Computed values

In experiments on SrTiO3 (I4/mcm), a = 5.51, c = 7.798 Å (tetragonal, below 105 K). In experiments on SrTiO3 (Pm-3m), the density is 5.13 g/cm³ (synthetic). Calculations on tetragonal SrTiO3 (space group I4/mcm) with PBEsol yield a lattice constant a of 5.487 Å, a lattice parameter c of 7.809 Å, a crystallographic density Dx of 5.184 g cm⁻³, a mean nearest-neighbour distance of 2.084 Å and an average distance from Sr to its 12 nearest neighbors of 2.752 Å. With PBE, we obtain for Se at the P position (SeP) in BaPtP (space group P213, #198) (1 in every 8 substituted) a lattice constant a of 6.637 Å, an average bond length at the dopant site (3 nearest neighbors) of 2.665 Å and a change in average atomic volume of 1.889 %. Calculations on W3S4Se2 (space group Cm, #8) with PBE+D3(BJ) yield a lattice constant a of 15.42 Å, a unit-cell parameter b of 3.199 Å, a lattice parameter c of 7.198 Å, a crystallographic density Dx of 8.475 g cm⁻³, a mean nearest-neighbour distance of 2.434 Å and a β (conventional cell) of 112.4 degrees. Calculations on Te substituting for Se (next to 4 Zn) in CdZn2Se3 (space group P3m1) (1 in 12) with PBE yield a lattice constant a of 4.179 Å, a lattice parameter c of 10.29 Å, an average bond length at the dopant site (4 nearest neighbors) of 2.637 Å and a change in average atomic volume of 1.900 %. With r2SCAN, we obtain for SnSiO4 (space group P21) a lattice constant a of 5.321 Å, a unit-cell parameter b of 4.244 Å and a lattice parameter c of 7.736 Å. In experiments on PbBr2 (Pnma), the density is 6.66 g/cm³ (298 K). Calculations on PbBr2 (space group Cmce, #64) with rev-vdW-DF2 yield a lattice constant a of 4.463 Å, a unit-cell parameter b of 7.526 Å, a lattice parameter c of 12.93 Å, a crystallographic density Dx of 5.613 g cm⁻³, a mean nearest-neighbour distance of 3.050 Å and an average interlayer distance d of 6.464 Å. Calculations on Nb2Cr2CN (space group P4mm, #99) with r2SCAN yield a lattice constant a of 3.046 Å, a lattice parameter c of 7.299 Å, a crystallographic density Dx of 7.743 g cm⁻³, a mean nearest-neighbour distance of 2.070 Å and a shortest interatomic distance of 2.008 Å. Calculations on A15 Ta3Si (space group Pm-3n, #223) with PBE yield a lattice constant a of 5.123 Å.